{"formula": "SiO2 on polar Al0.25Ga0.75N surfaces", "case": "N atom (bonded to 2 Al at 1.85 to 1.87 Å and 2 Ga at 1.91 to 1.98 Å; 0.9 Å into the Al0.25Ga0.75N from the interface at the N face (000-1) of Al0.25Ga0.75N) in a stack", "xc": "HSE06", "remark": "one small model of the interface", "net charge on N from ground-state IAO population analysis [e]": -1.02}
{"formula": "vtms adsorbed on Cu(111)", "case": "vtms: vinyltrimethylsilane, SiC5H12", "xc": "rev-vdW-DF2", "shortest C-Cu distance (adsorbate C, surface Cu) [Å]": 2.21, "carbon–carbon bond length in the adsorbate [Å]": 1.39, "longest intra-adsorbate C-Si bond length [Å]": 1.89}
{"formula": "amorphous phase of In-Ga-Zn-O with 1:3:6 cation stoichiometry", "case": "Ga atom (bonded to 4 O; 3.37 Å from the defect) at an O vacancy holding one H (charge +1; as H on metal; the missing O was bonded to 1 In, 1 Ga and 1 Zn; nearest metals Ga at 2.0 Å, Zn at 2.3 Å, In at 2.7 Å, Zn at 3.3 Å and Zn at 3.5 Å)", "xc": "r²SCAN", "remark": "such values missed their lab check; a learned potential made the glass; includes a lasting rearrangement of the glass", "⁷¹Ga quadrupolar coupling constant C_Q [MHz]": 10.5, "asymmetry ηQ of the quadrupole coupling tensor": 0.70}
{"formula": "*C2H6 → *C2H5 + *H over Ir(111)", "xc": "RPBE//rev-vdW-DF2", "remark": "not checked against measurements", "energy of reaction with all species adsorbed separately [eV]": 0.15}
{"formula": "gaseous RhFCl", "case": "name: chlorofluororhodium", "xc": "binary-encounter-Bethe (BEB) theory on Hartree-Fock orbitals with an ωB97M-V threshold", "remark": "not checked against measurements; Hartree-Fock's electronic state may differ from DFT's", "peak electron-impact total ionization cross section (TICS) [Å²]": 8.56, "electron kinetic energy at the ionisation cross-section peak (E_peak) [eV]": 86}
{"formula": "amorphous SiO2 surface at a coverage of 4.1 Si-CH3 groups per nm²", "case": "F atom (bonded to Si of the surface) of reacted atomic F (bonded to the surface, from which CH3 came loose), at a coverage of 0.69/nm²", "xc": "r2SCAN ΔSCF on r2SCAN+rVV10 geometries", "remark": "its lab check passed, but had no case like this; one small patch, and a learned potential made the glass; other products may be lower", "F 1s XPS peak position on a binding-energy scale zeroed at the adsorbate-free surface's vacuum level and calibrated with one measured line [eV]": 691.91}
{"formula": "bare anatase TiO2(101)", "case": "etch step CHF3(g) → CHF2 (on 1 O and 1 Ti) + F (on 1 Ti) (CHF3 breaking its C-F bond), surface unit cell of 1.16 nm²", "xc": "ωB97M-V//r2SCAN+rVV10", "remark": "not checked against measurements", "activation barrier relative to the adsorbed state [eV]": 1.74, "apparent activation barrier relative to the separated reactants [eV]": 1.23, "activation barrier in the reverse direction [eV]": 2.53, "largest cumulative energy rise between any state and a later one on the reaction pathway [eV]": 1.74}
{"formula": "polar orthorhombic (Pca21) HfO2 with Ce on 3.12% of the cation sites", "case": "stress-free, one quasi-random Hf31CeO64 cell", "xc": "r2SCAN+rVV10", "mean qB(Ce) [e]": 2.41, "mean qB(Hf) [e]": 2.73, "mean qB(O) [e]": -1.36}
{"formula": "a 2-atom Rh cluster on graphene", "case": "unreacted with the surface", "xc": "rev-vdW-DF2", "remark": "the same calculation in r2SCAN+rVV10 missed its lab check", "energy of the heaped or upright form less the flat-lying form [eV]": 0.70}
{"formula": "amorphous InGaZnO4 of low density (5.53 g/cm³)", "case": "Zn atom (neighbours O at 1.98, 2.05, 2.08 and 2.09 Å; H at 1.75 Å; nearest metal Ga at 3.03 Å; 1.75 Å from the defect) at interstitial H (charge -1; as H on metal; nearest metals Zn at 1.8 Å, In at 1.9 Å, Ga at 2.6 Å, Zn at 2.7 Å and Ga at 3.4 Å)", "xc": "LAK ΔSCF on r2SCAN geometries", "remark": "not checked against measurements; a learned potential made the glass; usually not the lowest form at this charge; without the cell's charged background, about 0.2 eV higher per unit of positive charge", "XPS chemical shift ΔEb of the Zn 2p level relative to its mean in the defect-free film [eV]": 0.11}
{"formula": "amorphous phase of In-Ga-Zn-O with 1:2:1 cation stoichiometry", "case": "Zn atom (with a share of the trapped electrons; neighbours O at 1.96, 2.02 and 2.09 Å; nearest metal Zn at 2.55 Å; 1.59 Å from the defect) at an O vacancy (charge 0; the missing O was bonded to 1 Ga and 3 Zn; nearest metals Zn at 1.5 Å, Zn at 1.6 Å, Zn at 1.6 Å, Ga at 2.7 Å and In at 3.5 Å)", "xc": "LAK on r2SCAN geometries", "remark": "such values missed their lab check; a learned potential made the glass", "⁶⁷Zn quadrupolar coupling constant C_Q [MHz]": 19.8, "asymmetry ηQ of the quadrupole coupling tensor": 0.33}
{"formula": "HF-mediated Ga–N bond scission in the GaN model cluster Ga(OH)2(H2O)-NH2 in water", "case": "1 M etchant, 3 more waters treated explicitly, bond from the metal to the incoming group forms first", "xc": "ωB97M-V/SMD//B3LYP-D4", "remark": "this method missed its lab check; the change with temperature is unreliable; the metal has fewer neighbors than in many solids, so may react far more easily than its film; the metal may hold too few waters; ωB97M-V's barriers on metals are below measured ones", "Gibbs energy of activation at 80 °C taken as the largest increase from the reactants or any preceding minimum [kJ mol⁻¹]": 42.3, "log10 of the Eyring rate constant per bond (s⁻¹) at 80 °C and 1 M etchant": 6.6}
{"formula": "gas-phase dissociative ionization e⁻ + ZnMe2(NH3) → ZnMe(NH3) + CH3⁺ + 2 e⁻", "xc": "CCSD(T)//ωB97X-D3(BJ)", "remark": "not checked against measurements", "thermochemical threshold Eth(0 K) [eV]": 13.06}
{"formula": "H-terminated Si(001)-(2×1) apart from the reaction site, with one subsurface C atom directly below the reaction site", "case": "reaction SiH2Cl2(g) → SiH2Cl* + Cl* (dissociative adsorption) at the two atoms of one dimer (bare Si and bare Si), surface cell area 2.36 nm²", "xc": "RPBE//r2SCAN+rVV10", "remark": "r2SCAN+rVV10 missed its lab check on barriers", "activation barrier relative to the adsorbed state [eV]": 0.05, "relative energy of the transition state (zero = separated reactants) [eV]": 0.20, "ΔE‡_rev [eV]": 1.88, "max(Ej − Ei) over all states i and later states j of the reaction path [eV]": 0.20}
{"formula": "freestanding (100)-oriented film of θ-phase Al2O3 (C2/m, 6 cation layers thick)", "case": "indexed to lattice parameters 11.8, 2.9 and 5.6 Å, clean slab with relaxed in-plane lattice vectors, areas of the bulk-truncated slab", "xc": "HSE06 on r2SCAN+rVV10 geometries", "remark": "not checked against measurements", "surface energy σ (mean of both faces) [J m-2]": 0.7, "energy relative to the bulk α (corundum, R-3c) phase [meV per cation]": 155.2, "energy of the crystal that it was cut from relative to the bulk α (corundum, R-3c) phase [meV per cation]": 44.9, "magnitude of the vacuum-level step across the film [eV]": 0.00}
{"formula": "β-phase Ga2O3(-201) with an amorphous Al2O3 overlayer", "case": "O atom (bonded to 3 Al at 1.80 to 1.82 Å; 5.7 Å into the amorphous Al2O3 from the interface) in a stack", "xc": "HSE06", "remark": "one small model of the interface; the glass has partly ordered", "net charge on O from ground-state IAO population analysis [e]": -0.90}